{"formula": "amorphous In-Zn mixed oxide with a molar In-to-Zn ratio of 1:3", "case": "Zn atom (bonded to 4 O and 1 H; to 4 O without the defect; 1.73 Å from the defect) at interstitial H (charge -1; as H on metal; nearest metals Zn at 1.7 Å, Zn at 1.7 Å, Zn at 2.6 Å, In at 3.0 Å and Zn at 3.1 Å)", "xc": "r²SCAN", "remark": "not checked against measurements; a learned potential made the glass; usually not the lowest form at this charge; includes a lasting rearrangement of the glass; without the cell's charged background, about 0.2 eV higher per unit of positive charge; with the core hole its sign may differ", "initial-state ΔBE(Zn 1s) vs. the Zn mean in the defect-free film [eV]": 0.30, "ΔEB(Zn 1s, initial state) with respect to the same site in the defect-free cell [eV]": 0.42}